Calculated properties

Within PBE+D3(BJ), PbCdS2 (#187) is found to have a heat of formation of -0.4 eV/atom.
Within LDA, Fe2Co4InSi (#166) is found to have a highest spin moment of any atom of 2.948 μ_B.
Within GGA-PBE, HfTi2VO8 (Pmmm) is found to have a lattice parameter a of 3.037 Å, a cell parameter along the b axis of 6.588 Å, a lattice constant c of 6.635 Å, a ρ_calc of 5.668 g/cm³, an average nearest-neighbor distance of 1.969 Å and a d_min(O–first shell) of 1.922 Å.
MnFe (#221) was studied in LDA, where its ρ_calc equals 8.929 g/cm³, its average nearest-neighbor distance equals 2.374 Å, its lattice parameter a equals 2.741 Å and its mean distance between the manganese site and the 8 closest atoms equals 2.374 Å.